We ran r2SCAN molecular dynamics on the recoil ejection of HfF2 from the surface of hydroxylated monoclinic HfO<sub>2</sub>(-111) surface carrying 2.3 terminal and 2.3 bridging OH per nm², modified by F substitution of OH at 3.1 per nm² (Hf at z<sub>top</sub> − 1.85 Å (z<sub>top</sub> = highest atom), HfF<sub>2</sub> kicked as one unit along the outward normal with its shared ligands, bonded to the surface via 5 Hf-O and 1 F-Hf, A = 1.31 nm², T = 0 K, 17.37 eV recoil, single trajectory, fragment = kicked atoms + ligands that went with them − any that came off) (remark: may be off, as the trajectory didn't conserve energy well) and found that its maximum decelerating force on the outgoing fragment is 7.52 eV/Å and its rise of the leaving fragment at the point of greatest force pulling it back is 2.32 angstrom.